According to r²SCAN+rVV10//rev-vdW-DF2, Cu(P(CH3)3)(acac) adsorbed on Cu(111) (acac: acetylacetonate) (remark: the same calculation in rev-vdW-DF2 missed its lab check) has an adsorption energy E_ads (negative = bound) of -2.34 eV and a reaction energy of formation from solid copper and the gases CH₄, H₂O, PH₃ and H₂ of 5.56 eV.
According to vdW-DF2, OH adsorbed on bare Ir(111) (coverage 0.98 per nm², intact) (remark: the same calculation in r2SCAN+rVV10 missed its lab check) has an adsorption energy (negative if bound) of -2.39 eV.